TaTi2NbO8 (space group Pmmm) by LAK → DOS within ~0.4 eV of E$_F$ 0.388 states/eV per atom, spin polarization near the Fermi level 68.36 %, max. atomic spin moment m$_s$ 0.646 Bohr magnetons
CuInSSe (space group P3m1) by r2SCAN → DOS within ~0.4 eV of E$_F$ 0.149 states/eV per atom
ZrTa5C6 (space group P-3m1), neutral C vacancy (site 2 of 3), 36-atom cell by PBE → DOS within ~0.4 eV of E$_F$ 0.295 states/eV per atom
YScCo4B4 (space group P4/mmm, #123), Zr replacing Y (Zr_Y), 1 out of 4 by r²SCAN+SOC → DOS within ~0.4 eV of E$_F$ 0.429 states/eV per atom
hR3-CaSi$_2$, Ni substitutional on Si (NiSi), under -1.2% of biaxial strain in the (0001) plane, 1 in 32 by PBEsol → DOS within ~0.4 eV of E$_F$ 0.285 states/eV per atom
Li$_2$Si (space group R$\bar{3}$m, rhombohedral), neutral Li interstitial (Li$_{i}$), 24-atom cell by RPBE → DOS within ~0.4 eV of E$_F$ 0.208 states/eV per atom
ε-W$_2$C, neutral B interstitial defect (B$_{i}$), 27-atom cell by r2SCAN → DOS within ~0.4 eV of E$_F$ 0.491 states/eV per atom
Ta$_2$NbWAl$_{12}$ (space group Pmmm, orthorhombic), neutral Al-site vacancy (VAl) (site 2 of 6), 32-atom cell by PBE → DOS within ~0.4 eV of E$_F$ 0.244 states/eV per atom
SnW$_3$S$_4$Se$_4$ (space group P$\bar{6}$m2, hexagonal) by rVV10 → DOS within ~0.4 eV of E$_F$ 0.248 states/eV per atom, highest zone-center phonon frequency of the computed cell 403.4 1/cm
HfAl$_3$ (space group C2/m, monoclinic) by PBEsol → DOS within ~0.4 eV of E$_F$ 0.274 states/eV per atom
Hf$_3$WO$_8$ (space group Cmmm, orthorhombic) by PBE (remark: doubtful) → DOS within ~0.4 eV of E$_F$ 0.520 states/eV per atom
NbB$_2$ (space group Cmmm, orthorhombic) by rev-vdW-DF2 → DOS within ~0.4 eV of E$_F$ 0.326 states/eV per atom
Zr$_2$S$_3$Se (space group P3m1, trigonal), neutral antisite Se on the S sublattice (SeS) (site 3 of 3), 24-atom cell by r2SCAN → DOS within ~0.4 eV of E$_F$ 0.136 states/eV per atom
C15 ZrZn2 (space group Fd-3m) by PBE (remark: doubtful) → DOS within ~0.4 eV of E$_F$ 0.971 states/eV per atom
HfZrTiSe6 (space group P3m1) by LDA → DOS within ~0.4 eV of E$_F$ 0.225 states/eV per atom
NiCuZn2 (space group Pmmm), Fe substituting for Ni, under -2.4% of biaxial strain in the (010) plane ({001} on the underlying tetragonal axes), 1 in 8 by PBEsol → DOS within ~0.4 eV of E$_F$ 0.416 states/eV per atom, spin polarization near the Fermi level -9.12 %, total spin magnetic moment of the cell 2.105 Bohr magnetons, max. atomic spin moment m$_s$ 2.364 Bohr magnetons